{"compound": "anatase TiO₂(101) fluorinated to 5.2 terminal and 5.2 bridging F per nm²", "system": "surface Ti atom (bonded to 2 F and 3 O, and to 2 O of the adsorbate; 1.0 Å below the adsorbate-free surface's top heavy atom) beside intact adsorbed acetylacetone (enol), coverage = 0.86/nm2", "method": "HSE06 ΔSCF on r2SCAN+rVV10 geometries", "remark": "its lab check passed, but had no case like this; a bond of the surface opens; less sure, as electrons probably drifted into a level that the hole pulls down; less sure for a transition metal in a compound", "Ti 2p3/2 CLS relative to the substrate component [eV]": 0.78}
{"compound": "fluorinated m-HfO₂(1̄11) slab with F coverage of 18.3 nm⁻²", "system": "one impact of a neutral 50 eV Ar atom, incident along the normal, aimed at a point 0.1 Å from the middle of the widest gap between the top atoms, on a line that passes 1.73 Å from F 1.0 Å above the top and 1.85 Å from F 0.3 Å above the top, slab at 0 K", "method": "PBEsol on r2SCAN geometries", "remark": "not checked against measurements; one trajectory, not a mean", "post-impact energy of the relaxed slab and all species leaving it, kinetic energy excluded, with respect to the original slab and the isolated projectile [eV]": 1.94}